Calculated properties

Compound  Symmetry  Case  Functional  Remark  Isotropic ²⁷Al HFCC [MHz]  ²⁷Al dipolar hyperfine coupling b (A∥ = a_iso + 2b) [MHz]
wurtzite aluminium nitride  -  C_N-Be_Al pair, charge -1, spin 1/2, about C3v symmetry, nucleus: Al with 4 N at 1.89 to 1.93 Å, 2.94 Å from the atom with the most spin  r2SCAN on HSE06 geometries  the isotropic part lacks core polarization  -1.41  0.36
alpha-Al2O3  R-3c  Os on Al's site, charge +3, spin 1, about C1 symmetry, nucleus: Al with 6 O at 1.78 to 2.17 Å, 2.92 Å from the atom with the most spin  PBEsol on HSE06 geometries  the isotropic part lacks core polarization  7.83  1.14
α-quartz GeO2  P3121  Al on Ge's site next to F on O's site, charge -1, spin 1/2, about C1 symmetry, nucleus: Al with 3 O at 1.72 to 1.74 Å and 1 F at 1.73 Å, part of the defect, 3.28 Å from the atom with the most spin  HSE06  this charge is never the stable one; the isotropic part lacks core polarization  0.51  0.65
hafnium zirconate  Pc, #7  W_Hf-Al_Zr pair, polar orthorhombic phase, Hf and Zr in alternate (001) planes, charge -2, spin 3/2, about C1 symmetry, nucleus: Al with 6 O at 1.87 to 2.08 Å, part of the defect, 3.62 Å from the atom with the most spin  r2SCAN on HSE06 geometries  the isotropic part lacks core polarization  12.8  0.83
monoclinic ZrO2  P21/c  Al on Zr's site next to Ga on Zr's site, charge -1, spin 1/2, about C1 symmetry, nucleus: Al with 6 O at 1.88 to 2.04 Å, part of the defect, 1.94 Å from the atom with the most spin  r2SCAN on HSE06 geometries  this charge is never the stable one; the isotropic part lacks core polarization  -22.4  0.89
β-Ga2O3  C2/m  Al on Ga's site next to Be on Ga's site, charge +1, spin 1, on the Ga site with 4 O at a mean 1.84 Å and the Ga site with 6 O at a mean 2.00 Å, about C1 symmetry, nucleus: Al with 6 O at 1.89 to 2.00 Å, part of the defect, 4.58 Å from the atom with the most spin  PBEsol on HSE06 geometries  the isotropic part lacks core polarization  -0.34  0.14
zirconium orthosilicate  I4₁/amd, #141  F_O-Al_Si pair, charge -1, spin 1/2, about Cs symmetry, nucleus: Al with 3 O at 1.70 to 1.71 Å and 1 F at 1.74 Å, part of the defect, 3.86 Å from the atom with the most spin  HSE06  the isotropic part lacks core polarization  -0.04  0.27
hexagonal lanthanum(III) oxide  P3̄m1, #164  Hᵢ-Al_La pair, charge 0, spin 1/2, about C1 symmetry, nucleus: Al with 4 O at 1.79 to 1.80 Å, part of the defect, 4.08 Å from the atom with the most spin  HSE06  this charge is never the stable one; the cell is far too small for this state; the isotropic part lacks core polarization  12.3  0.27